Computed values

formula  symmetry  functional  magnetic moment [μ_B/atom]  lab value
Ru3O4  P2/m  r2SCAN  0.01  -
NaVTcO5  C2/c  r2SCAN  0.00  -
Y2Cu2MgS5  P21/c  r2SCAN+rVV10  0.00  -
Cu2CrO5  I41/a  r2SCAN  0.00  -
Pa2CuC2  I4/mmm  r2SCAN  0.00  -
CuFe2O4  Imma  r2SCAN+U  0.00  CuFe2O4 (spinel): saturation moment per atom = 0.186 μB
MnAlSi2  P42/mnm  r2SCAN  0.00  -
CaMn2F6  Ccce  r2SCAN+U  0.00  -